Simulation summary

[DFT-PBE] hexagonal Rb2GeF6 in P63mc: theoretical density = 3.70 g cm⁻³, energy relative to competing phases = -90 meV/atom, cohesive energy per atom = 4.11 eV/atom
[DFT (r2SCAN)] Na5InS4 in C2: theoretical density = 2.39 g cm⁻³, cohesive energy per atom = 3.15 eV/atom
[DFT (r2SCAN)] ScFeGe in P-62m: theoretical density = 5.87 g cm⁻³, energy relative to competing phases = 23 meV/atom, cohesive energy per atom = 4.76 eV/atom, electronic density of states at the Fermi level N(EF) = 0.24 per eV per atom
[DFT-PBE] NbNiB in F-43m: theoretical density = 7.35 g cm⁻³, energy relative to competing phases = 368 meV/atom, cohesive energy per atom = 6.22 eV/atom, electronic density of states at the Fermi level N(EF) = 0.39 per eV per atom
[DFT (r2SCAN)] PrFe3CoSi4 in I4/mmm: theoretical density = 6.72 g cm⁻³, energy relative to competing phases = 35 meV/atom, electronic density of states at the Fermi level N(EF) = 0.48 per eV per atom
[r2SCAN+D4] LiCd(OH)3 in R3c: theoretical density = 4.13 g cm⁻³, energy relative to competing phases = 39 meV/atom
[r2SCAN+D3] SbAs3Te6 in Pm: theoretical density = 6.20 g cm⁻³, energy relative to competing phases = 21 meV/atom
[DFT (r2SCAN)] CaMnO3 in R-3: theoretical density = 4.14 g cm⁻³, cohesive energy per atom = 5.34 eV/atom
[r2SCAN+rVV10] ReS2Br8 in C2/m: theoretical density = 4.72 g cm⁻³, energy relative to competing phases = 93 meV/atom, cohesive energy per atom = 2.50 eV/atom
[DFT-PBEsol] LiAs5O12 in P21/m: theoretical density = 4.98 g cm⁻³
[r2SCAN+U] FeCrO4 in I-4m2: theoretical density = 2.04 g cm⁻³
[r2SCAN+U] CoFeSiO4 in Cc: theoretical density = 4.23 g cm⁻³
[DFT (r2SCAN)] FePt2Al3 in P-3m1: theoretical density = 10.66 g cm⁻³, energy relative to competing phases = 110 meV/atom, cohesive energy per atom = 5.26 eV/atom, electronic density of states at the Fermi level N(EF) = 0.36 per eV per atom
[r2SCAN+rVV10] ThOF2 in P63/mmc: theoretical density = 9.22 g cm⁻³, energy relative to competing phases = -30 meV/atom, cohesive energy per atom = 7.15 eV/atom [experimental value: ThOF2 (phase not stated): density = 9.1 g/cm³]
[r2SCAN+U] Ba2CoNbO6 in Fm-3m, spin-unpolarized: theoretical density = 6.89 g cm⁻³
[DFT-PBE] Rb2ZnFeO4 in I-4: theoretical density = 4.42 g cm⁻³, energy relative to competing phases = 26 meV/atom, cohesive energy per atom = 3.91 eV/atom